First-principles data

niobium–iridium neutral-atom pair in isolation, lowest electronic state found, positive if the Ir end is positive / scalar-relativistic r2SCAN / dipole moment function μ(R) at R = 0.8 Å -3.84 D / dipole moment function μ(R) at R = 0.9 Å -4.01 D / dipole moment function μ(R) at R = 1 Å -4.18 D / dipole moment function μ(R) at R = 1.1 Å -4.33 D / dipole moment function μ(R) at R = 1.2 Å -2.38 D / dipole moment function μ(R) at R = 1.3 Å -0.66 D
gaseous Zr(SiMe3)4 / PBE0-D3(BJ) / electric dipole moment 0.15 D / HOMO energy, E_HOMO -5.91 eV / calculated HOMO-LUMO energy gap 3.75 eV / zero-point energy (ZPE) 1160.3 kJ/mol / standard molar entropy at 298 K 904 J/(mol K) / strongest infrared absorption peak, harmonic wavenumber 847 cm-1
yttrium–palladium neutral-atom pair in isolation, lowest electronic state found, positive if the Pd end is positive / scalar-relativistic r2SCAN / dipole moment function μ(R) at R = 0.3 Å 0.85 D / dipole moment function μ(R) at R = 0.35 Å 0.34 D / dipole moment function μ(R) at R = 0.4 Å 1.03 D / dipole moment function μ(R) at R = 0.45 Å 2.03 D / dipole moment function μ(R) at R = 0.5 Å -2.30 D / dipole moment function μ(R) at R = 0.6 Å -4.48 D
gaseous SiMe3Cl, name: chlorotrimethylsilane / ωB97M-V without VV10//ωB97X-D3(BJ) / μ 2.20 D